Calculated properties

We ran BLYP on a substitutional C impurity at the N site (CN) in Ba2NH (R3m, No. 160) (1 in 7) and found that its computed gap between filled and empty levels is 0.183 eV.

We ran PBEsol on a neutral Cd vacancy (VCd) in Cs2AuCdO (P-1, No. 2) (30-atom cell) and found that its density of states within about 0.4 eV of the Fermi level is 0.205 states/eV per atom.

We ran PBEsol on KGeF2Cl (P21/m, No. 11) (remark: doubtful) and found that its electron effective mass is 3.21 electron masses.

When Ca3Mg2Ga (C2/m, No. 12) is calculated with PBEsol, the density of states within about 0.4 eV of the Fermi level is 0.706 states/eV per atom.

We ran r2SCAN on ScAlGe (I4/mmm, No. 139) and found that its computed band gap is 0.00 eV.

When Cd substituting for In in InGa5BAs7 (R3m) (1 in 4) is calculated with PBEsol, the lattice constant a is 3.944 Å, the lattice constant c is 68.65 Å, the mean distance from the doped site to its 4 nearest neighbours is 2.561 Å and the change in volume per atom is -0.364 %.

We ran r2SCAN on a substitutional Cd impurity at the Al site (CdAl) (next to 5 Al, 4 Co and 1 Sc) in ScCo4Al8 (Immm, No. 71) (1 in 16) and found that its lattice constant a is 5.051 Å, its lattice constant b is 8.388 Å, its lattice constant c is 8.458 Å, its mean distance from the doped site to its 10 nearest neighbours is 2.728 Å and its change in volume per atom is 1.546 %.

We ran PBEsol+SOC on a (0001)-oriented film of EuHg3 (about 8 Å thick) (remark: not the ground state) and found that its magnetic moment is 1.82 μB per atom.

We ran r²SCAN+SOC on a substitutional Be impurity at the Si site (BeSi) in Ta2Si (I4/mcm, No. 140) (1 in 8) (remark: doubtful: it includes the strain energy of another functional's geometry) and found that its substitution energy is 0.66 eV.

We ran r2SCAN on a neutral Sc vacancy (site 2 of 2) in Sc3In2GaN6 (P-3m1) (36-atom cell) (remark: doubtful: the moment doesn't fit the electron count, so bands are partly filled on this k-mesh) and found that its net spin moment of the cell is 1.904 μB and its largest spin moment on one atom is 0.193 μB.

We ran LDA on neutral antisite C on the N sublattice (CN) in CsNiC2N2Br (I4/mmm, No. 139) (28-atom cell, from the pure elements) (remark: doubtful: it includes the strain energy of another functional's geometry) and found that its formation energy is 3.31 eV.

When a substitutional Pb impurity at the As site (PbAs) in filled skutterudite LaRu4As12 (Im-3, No. 204) (1 in 24) is calculated with r²SCAN+SOC (remark: doubtful: it includes the strain energy of another functional's geometry), the substitution energy is 1.66 eV.